Calculated properties

Ca10N4SeS3 [P1, No. 1]
functional: PBEsol
direction-averaged optical dielectric constant: 5.839
orientationally averaged refractive index in the long-wavelength limit: 2.416

BaMg2N2O8 [P-3, No. 147]
functional: PBEsol
direction-averaged optical dielectric constant: 2.705
orientationally averaged refractive index in the long-wavelength limit: 1.645
linear birefringence (e-ray index minus o-ray index): -0.001

CdSbO3 [R3, No. 146]
functional: PBEsol
direction-averaged optical dielectric constant: 6.188
orientationally averaged refractive index in the long-wavelength limit: 2.487

PbCd3Se2Te2 [Amm2, No. 38]
functional: PBEsol
remark: doubtful
direction-averaged optical dielectric constant: 10.28
orientationally averaged refractive index in the long-wavelength limit: 3.207

CsRbIn2Br4 [C2, No. 5]
functional: PBEsol
direction-averaged optical dielectric constant: 3.938
orientationally averaged refractive index in the long-wavelength limit: 1.984

Ga2AlN2P [Imm2, No. 44]
functional: GAM
remark: doubtful
direction-averaged optical dielectric constant: 6.961
orientationally averaged refractive index in the long-wavelength limit: 2.638

BiNO4 [Aem2, No. 39]
functional: SG4
direction-averaged optical dielectric constant: 4.105
orientationally averaged refractive index in the long-wavelength limit: 2.026

ScInN2 [P3m1]
functional: PBEsol
remark: doubtful
direction-averaged optical dielectric constant: 7.352
orientationally averaged refractive index in the long-wavelength limit: 2.712

Lu2Cu2SrPbSe6 [Amm2]
functional: r2SCAN
direction-averaged optical dielectric constant: 8.509
orientationally averaged refractive index in the long-wavelength limit: 2.917

Cs3RbBr4F4 [Amm2, No. 38]
functional: PBEsol
direction-averaged optical dielectric constant: 2.953
orientationally averaged refractive index in the long-wavelength limit: 1.718

RbK2Nb3O9 [P3m1]
functional: PBEsol
direction-averaged optical dielectric constant: 5.476
orientationally averaged refractive index in the long-wavelength limit: 2.340
linear birefringence (e-ray index minus o-ray index): -0.102

Au3TaS4 [P-43m, No. 215]
functional: PBEsol
remark: doubtful
direction-averaged optical dielectric constant: 7.434
orientationally averaged refractive index in the long-wavelength limit: 2.727

rhombohedral CaUO4
functional: LDA
direction-averaged optical dielectric constant: 6.236
orientationally averaged refractive index in the long-wavelength limit: 2.497
linear birefringence (e-ray index minus o-ray index): -0.343

HfZrTi2O8 [I-4, No. 82]
functional: PBEsol
direction-averaged optical dielectric constant: 5.977
orientationally averaged refractive index in the long-wavelength limit: 2.445
linear birefringence (e-ray index minus o-ray index): -0.195

KLiCdO2 [C2/m]
functional: PBEsol
direction-averaged optical dielectric constant: 3.856
orientationally averaged refractive index in the long-wavelength limit: 1.964

BeCdZnTe3 [P3m1, No. 156]
functional: PBEsol
remark: doubtful
direction-averaged optical dielectric constant: 8.564
orientationally averaged refractive index in the long-wavelength limit: 2.926

BaSrAg2Sb2Se6 [Pm, No. 6]
functional: r2SCAN
remark: doubtful
direction-averaged optical dielectric constant: 9.475
orientationally averaged refractive index in the long-wavelength limit: 3.078

KNaSr2Br6 [R3, No. 146]
functional: PBEsol
direction-averaged optical dielectric constant: 2.867
orientationally averaged refractive index in the long-wavelength limit: 1.693
linear birefringence (e-ray index minus o-ray index): -0.001

K4Li2AlGaP4 [I222]
functional: PBEsol
direction-averaged optical dielectric constant: 6.356
orientationally averaged refractive index in the long-wavelength limit: 2.521

Li2PbGeS3Se [Cm, No. 8]
functional: EV93
direction-averaged optical dielectric constant: 7.035
orientationally averaged refractive index in the long-wavelength limit: 2.652

GaAlPAs [Cm, No. 8]
functional: PBEsol
remark: doubtful
direction-averaged optical dielectric constant: 10.40
orientationally averaged refractive index in the long-wavelength limit: 3.224

NaMg2AlSe4 [I-42m, No. 121]
functional: SOGGA
direction-averaged optical dielectric constant: 4.768
orientationally averaged refractive index in the long-wavelength limit: 2.183
linear birefringence (e-ray index minus o-ray index): 0.032

Pb2GeBr6 [P-31m]
functional: SG4
direction-averaged optical dielectric constant: 5.145
orientationally averaged refractive index in the long-wavelength limit: 2.268

Pb3P2Se6 [P-3, No. 147]
functional: PBEsol
remark: doubtful
direction-averaged optical dielectric constant: 12.97
orientationally averaged refractive index in the long-wavelength limit: 3.602

Cs2MgBrCl3 [Immm, No. 71]
functional: PBEsol
direction-averaged optical dielectric constant: 2.847
orientationally averaged refractive index in the long-wavelength limit: 1.687

ScNbO4 [I4_1/a, No. 88]
functional: PBEsol
direction-averaged optical dielectric constant: 5.737
orientationally averaged refractive index in the long-wavelength limit: 2.395
linear birefringence (e-ray index minus o-ray index): -0.132

In2Al3P3As2 [Imm2, No. 44]
functional: EV93
direction-averaged optical dielectric constant: 8.684
orientationally averaged refractive index in the long-wavelength limit: 2.947

Ca3Bi3As2PSeS2 [P1, No. 1]
functional: PBEsol
remark: doubtful
direction-averaged optical dielectric constant: 13.99
orientationally averaged refractive index in the long-wavelength limit: 3.740

Ba2H2BrCl3 [Pm, No. 6]
functional: PBEsol
direction-averaged optical dielectric constant: 3.247
orientationally averaged refractive index in the long-wavelength limit: 1.802

SiGeC4N8 [P-43m]
functional: PBEsol
direction-averaged optical dielectric constant: 2.527
orientationally averaged refractive index in the long-wavelength limit: 1.590
linear birefringence (e-ray index minus o-ray index): 0.000

KLi2LuSb2 [P-3m1]
functional: LDA
remark: doubtful
direction-averaged optical dielectric constant: 12.04
orientationally averaged refractive index in the long-wavelength limit: 3.469

Cs2ThI6 [P-3m1, No. 164]
functional: SOGGA
direction-averaged optical dielectric constant: 3.584
orientationally averaged refractive index in the long-wavelength limit: 1.893
linear birefringence (e-ray index minus o-ray index): -0.049